Computed values

With LDA, we obtain for AlPt2Nb [P4/mmm] an atomic volume of 15 Å^3/atom.